Simulation summary

the ZrSiC2(10-10) surface (P63mc) (14.2 Å film) was studied in r2SCAN, where its surface energy equals 1.05 J/m2.
the AuCd-type MoIr(100) surface (11.1 Å film) was studied in r2SCAN+rVV10 (remark: doubtful: it includes the strain energy of another functional's geometry), where its surface energy equals 3.06 J/m2.
Experiment gives MgO (Fm-3m) a mean surface energy of 1 J/m² (298 K, in vacuum). the MgO(110) surface (F-43m) (6.5 Å film) was studied in PBE, where its surface energy equals 1.31 J/m2.
Within PBE, the (100) surface of rutile VO2 (P42/mnm) (4.5 Å film) (remark: doubtful: it includes the strain energy of another functional's geometry) is found to have a surface energy of 0.62 J/m2.
Within PBEsol, the (010) surface of PtNiGe2 (P21/c) (14.8 Å film) is found to have a surface energy of 1.38 J/m2.
Within PBE, the BaS2(010) surface (C2/c) (4.8 Å film) is found to have a surface energy of 0.39 J/m2.
The (001) surface plane of bridgmanite (MgSiO3) (9.5 Å film) was studied in SevenNet-0+D3(BJ) (machine-learned potential), where its surface energy equals 1.78 J/m2.
the MnFePtGa(110) surface (F-43m) (8.5 Å film) was studied in PBEsol (remark: doubtful: it includes the strain energy of another functional's geometry), where its surface energy equals 2.07 J/m2.